{"compound": "amorphous InGaZnO4", "system": "Zn atom (bonded to 4 O; to 5 O without the defect; 2.13 Å from the defect) at an O vacancy (charge 0; the missing O was bonded to 1 In, 1 Ga and 2 Zn; nearest metals In at 1.7 Å, Zn at 1.9 Å, Zn at 2.1 Å, Ga at 2.6 Å and In at 3.3 Å)", "method": "r²SCAN", "remark": "not checked against measurements; a learned potential made the glass; with the core hole its sign may differ", "initial-state zinc 1s core-electron binding energy minus its mean value in the film without defects [eV]": 0.72, "Zn 1s binding energy shift in the initial-state approximation, relative to the same atom without the defect [eV]": 0.43}
{"compound": "a Ge dangling bond (backed by two Ge and one O) near the interface of Al2O3 on Ge(001)", "system": "0.8 Å into the Ge from interface 1, the upper (001) face of Ge against Al2O3", "method": "TASK", "remark": "one site in one model; the same calculation in HSE06 failed its lab check on Si and SiC", "disproportionation energy U_eff for 2 D^q → D^(q+1) + D^(q−1), q = 0 [eV]": 0.53}